DFT results

crystal  symmetry  functional  result  experiment
alpha-cobalt sulfate  -  r2SCAN+U  ρ 3.84 g/cm³; ΔE vs. competing phases -121 meV/atom  density 3.86 g/cm³ (α, 298 K, crystallographic)
ScSe2  P-3m1  r2SCAN+rVV10  ρ 4.58 g/cm³; ΔE vs. competing phases 273 meV/atom; atomization energy per atom 4.58 eV per atom; density of states at the Fermi level 0.73 per eV per atom  -
rhombohedral CdAlSbSe  R3m  DFT (r2SCAN)  ρ 4.87 g/cm³; ΔE vs. competing phases -27 meV/atom; atomization energy per atom 2.98 eV per atom  -
La2Tl  P-6m2  DFT (r2SCAN)  ρ 8.05 g/cm³; ΔE vs. competing phases 6 meV/atom; atomization energy per atom 3.74 eV per atom; density of states at the Fermi level 0.58 per eV per atom  -
tetragonal Mn-Fe-Ni compound MnFe2Ni  P4/mmm  DFT (r2SCAN)  ρ 7.62 g/cm³; ΔE vs. competing phases 154 meV/atom; atomization energy per atom 4.30 eV per atom; density of states at the Fermi level 0.62 per eV per atom  -
tetragonal Y10Pt5Sb (yttrium platinum antimonide)  P4/nbm  DFT (r2SCAN)  ρ 8.26 g/cm³; ΔE vs. competing phases 34 meV/atom; atomization energy per atom 5.57 eV per atom; density of states at the Fermi level 0.88 per eV per atom  -
LiTb6Mg22  Fm-3m  DFT (r2SCAN)  ρ 3.49 g/cm³; density of states at the Fermi level 0.574 per eV per atom  -
Nb2In2C  P-3m1  DFT (r2SCAN)  ρ 8.10 g/cm³; ΔE vs. competing phases 112 meV/atom; atomization energy per atom 5.36 eV per atom; density of states at the Fermi level 0.72 per eV per atom  -
monoclinic YMg2TaO6 (yttrium magnesium tantalum oxide)  Pc  DFT (r2SCAN)  ρ 6.17 g/cm³; ΔE vs. competing phases 72 meV/atom; atomization energy per atom 6.50 eV per atom  -
CdBe2Se3  Fdd2  DFT (r2SCAN)  ρ 4.96 g/cm³; ΔE vs. competing phases 51 meV/atom; atomization energy per atom 3.54 eV per atom  -
tetragonal Mg5Cd2NiO8 (magnesium cadmium nickel oxide)  P4/mmm  r2SCAN+U  ρ 5.28 g/cm³; ΔE vs. competing phases 102 meV/atom  -
LiMg2ZnInO5  P1  DFT (r2SCAN)  ρ 4.29 g/cm³; ΔE vs. competing phases 82 meV/atom; atomization energy per atom 4.52 eV per atom  -
BeGaAlGeN4  Pc  DFT (r2SCAN)  ρ 4.85 g/cm³; ΔE vs. competing phases 16 meV/atom; atomization energy per atom 5.10 eV per atom  -
tetragonal CsRuIrAs2 (cesium ruthenium iridium arsenide)  I-4m2  DFT (r2SCAN)  ρ 7.86 g/cm³; ΔE vs. competing phases -56 meV/atom; atomization energy per atom 4.55 eV per atom; density of states at the Fermi level 0.22 per eV per atom  -
orthorhombic MnFeB (manganese iron boride)  Fmmm  revTPSS  ρ 7.69 g/cm³; density of states at the Fermi level 0.83 per eV per atom  -
triclinic Si15As16P2S15  P1  rev-vdW-DF2  ρ 3.28 g/cm³; ΔE vs. competing phases 103 meV/atom  -
orthorhombic W-Rh compound WRh  Pnma  DFT (r2SCAN)  ρ 16.23 g/cm³; ΔE vs. competing phases 142 meV/atom; atomization energy per atom 6.76 eV per atom; density of states at the Fermi level 0.70 per eV per atom  -
orthorhombic Zr3V2MnGe3 (zirconium vanadium manganese germanide)  Pmmn  DFT (r2SCAN)  ρ 6.96 g/cm³; ΔE vs. competing phases 10 meV/atom; atomization energy per atom 5.32 eV per atom; density of states at the Fermi level 0.38 per eV per atom  -
rhombohedral Zr-Al compound ZrAl  R-3m  DFT (r2SCAN)  ρ 5.14 g/cm³; ΔE vs. competing phases 0 meV/atom; atomization energy per atom 5.18 eV per atom; density of states at the Fermi level 0.41 per eV per atom  ZrAl (Cmcm): density 5.022 g/cm³ (X-ray density)
rhombohedral Sc4GaS5 (scandium gallium sulfide)  R-3m  DFT (r2SCAN)  ρ 3.59 g/cm³; ΔE vs. competing phases 164 meV/atom; atomization energy per atom 5.20 eV per atom; density of states at the Fermi level 0.41 per eV per atom  -
ScMn5Ga7  Imm2  DFT (r2SCAN)  ρ 6.73 g/cm³; ΔE vs. competing phases 78 meV/atom; atomization energy per atom 3.33 eV per atom; density of states at the Fermi level 0.52 per eV per atom  -
orthorhombic RbPaF6 (rubidium protactinium fluoride)  Cmme  r2SCAN+rVV10  ρ 5.12 g/cm³; ΔE vs. competing phases -39 meV/atom; atomization energy per atom 5.54 eV per atom  -
cubic Mg-Pd compound MgPd4  P213  DFT (r2SCAN)  ρ 9.80 g/cm³; ΔE vs. competing phases 70 meV/atom; atomization energy per atom 3.94 eV per atom; density of states at the Fermi level 0.88 per eV per atom  -
orthorhombic Sr4Ru7Sb8 (strontium ruthenium antimonide)  Pmma  DFT (r2SCAN)  ρ 7.52 g/cm³; ΔE vs. competing phases 56 meV/atom; atomization energy per atom 4.30 eV per atom; density of states at the Fermi level 0.33 per eV per atom  -
TeSe  P3121  r2SCAN+rVV10  ρ 5.66 g/cm³; ΔE vs. competing phases 0 meV/atom; atomization energy per atom 2.62 eV per atom  -
wulfenite (PbMoO4)  I41/a  r2SCAN+U  ρ 6.79 g/cm³; ΔE vs. competing phases -85 meV/atom  density 6.92 g/cm³ (wulfenite, 298 K)
tetragonal GaN (gallium nitride)  P42/mnm  DFT (r2SCAN)  ρ 5.84 g/cm³; ΔE vs. competing phases 56 meV/atom; atomization energy per atom 4.41 eV per atom  GaN (P63mc): cohesive energy 4.48 eV per atom (printed per chemical bond, four bonds per atom pair); GaN (wurtzite, P63mc): density 6.1 g/cm³ (300 K)
rhombohedral BaSn(BO3)2  R-3  DFT (r2SCAN)  ρ 4.80 g/cm³; ΔE vs. competing phases -17 meV/atom; atomization energy per atom 6.08 eV per atom  -
NiIn3  Cm  DFT (r2SCAN)  ρ 7.77 g/cm³; ΔE vs. competing phases 2 meV/atom; atomization energy per atom 3.11 eV per atom; density of states at the Fermi level 0.37 per eV per atom  -
tetragonal NaCrAs (sodium chromium arsenide)  P4/nmm  r2SCAN+rVV10  ρ 4.30 g/cm³; ΔE vs. competing phases -3 meV/atom; atomization energy per atom 3.07 eV per atom; density of states at the Fermi level 0.50 per eV per atom  -
rhombohedral Zr10ON10  R3m  DFT-PBEsol  ρ 7.15 g/cm³; ΔE vs. competing phases 55 meV/atom; density of states at the Fermi level 0.22 per eV per atom  -
hexagonal CaPdC3 (calcium palladium carbide)  P6/mmm  DFT (r2SCAN)  ρ 4.41 g/cm³; ΔE vs. competing phases 21 meV/atom; atomization energy per atom 6.07 eV per atom; density of states at the Fermi level 0.37 per eV per atom  -